Task: estimate the r2SCAN+rVV10 result for CsLiHfSe3 (#11).
Answer: minimum Li–Se interatomic distance 2.48 Å, minimum Hf–Se interatomic distance 2.58 Å and minimum Cs–Se interatomic distance 3.56 Å

Task: estimate the r2SCAN+U result for FeSc2SnO6 (#1).
Answer: minimum Fe–O interatomic distance 2.03 Å, minimum Sn–O interatomic distance 2.03 Å and minimum Sc–O interatomic distance 2.04 Å